Computed values

At the DFT-r2SCAN level, Ga2N5Sc3 in No. 119 (-1.2% equibiaxial strain in (001)) shows a cell length a of 3.301 Å, a c lattice constant of 24.10 Å, a density of 4.357 g/cc, a mean NN distance of 2.033 Å, a shortest center-to-vertex distance in the N coordination polyhedron of 1.976 Å and a d_max from N to its first coordination shell of 2.094 Å.

At the DFT-r2SCAN level, SnGe4S5 in Immm (on the lattice of SnGe4Se5) shows a mean NN distance of 2.708 Å and a mean distance between the sulfur site and the 6 closest atoms of 2.856 Å.